Computed values

Ni3Pt4Cu [P4/mmm, no. 123] | PBEsol+DMFT | maximum PM-phase persistent d-shell moment 0.336 μB | largest instantaneous d-shell moment m_inst 1.062 μB | quasiparticle mass renormalisation 1.532
TiSb3P [Pm, no. 6] | PBEsol+DMFT | maximum PM-phase persistent d-shell moment 0.282 μB | largest instantaneous d-shell moment m_inst 1.654 μB | quasiparticle mass renormalisation 1.185
Fe4CoSi2 [R-3m, no. 166] | PBEsol+DMFT | maximum PM-phase persistent d-shell moment 1.870 μB | largest instantaneous d-shell moment m_inst 2.329 μB
Sc4Pt2PdLi [R-3m, no. 166], in the unit cell of Sc4Pt2PdCu | PBEsol+DMFT | maximum PM-phase persistent d-shell moment 0.025 μB | largest instantaneous d-shell moment m_inst 0.748 μB | quasiparticle mass renormalisation 1.003
ScMnPd4 [F-43m, no. 216] | PBEsol+DMFT | maximum PM-phase persistent d-shell moment 4.102 μB | largest instantaneous d-shell moment m_inst 4.160 μB
TiW [I41/amd, no. 141] | PBEsol+DMFT | maximum PM-phase persistent d-shell moment 0.247 μB | largest instantaneous d-shell moment m_inst 1.632 μB | quasiparticle mass renormalisation 1.163
RuCoO3 [R-3] | PBEsol+DMFT | maximum PM-phase persistent d-shell moment 0.523 μB | largest instantaneous d-shell moment m_inst 1.499 μB | quasiparticle mass renormalisation 1.710
RuSn8 [P-62m, no. 189] | PBEsol+DMFT | maximum PM-phase persistent d-shell moment 0.081 μB | largest instantaneous d-shell moment m_inst 1.443 μB | quasiparticle mass renormalisation 1.033
MoAu5 [Cmmm, no. 65], in the unit cell of MoRh5 | PBEsol+DMFT | maximum PM-phase persistent d-shell moment 0.936 μB | largest instantaneous d-shell moment m_inst 2.013 μB | quasiparticle mass renormalisation 1.506
VPd3 [Pm-3m], +4.5% uniaxial strain along [001] | PBEsol+DMFT | maximum PM-phase persistent d-shell moment 1.804 μB | largest instantaneous d-shell moment m_inst 2.474 μB | quasiparticle mass renormalisation 2.736
Mn2FePtNi2 [P3m1, no. 156] | PBEsol+DMFT | maximum PM-phase persistent d-shell moment 3.643 μB | largest instantaneous d-shell moment m_inst 3.784 μB
Ti3Ru [Fm-3m, no. 225], at 10 GPa | PBEsol+DMFT | maximum PM-phase persistent d-shell moment 0.604 μB | largest instantaneous d-shell moment m_inst 1.758 μB | quasiparticle mass renormalisation 1.347
Au5NiAs [P4/mmm, no. 123] | PBEsol+DMFT | maximum PM-phase persistent d-shell moment 0.551 μB | largest instantaneous d-shell moment m_inst 0.995 μB | quasiparticle mass renormalisation 1.881
Mn2FeZn3 [P4/mmm, no. 123] | PBEsol+DMFT (remark: not the ground state) | maximum PM-phase persistent d-shell moment 2.860 μB | largest instantaneous d-shell moment m_inst 3.159 μB
FeAlGe [I4mm, no. 107] | PBEsol+DMFT | maximum PM-phase persistent d-shell moment 0.729 μB | largest instantaneous d-shell moment m_inst 1.766 μB | quasiparticle mass renormalisation 2.514
Zr6CrAs2 [P-62m, no. 189] | PBEsol+DMFT | maximum PM-phase persistent d-shell moment 0.379 μB | largest instantaneous d-shell moment m_inst 2.053 μB | quasiparticle mass renormalisation 1.067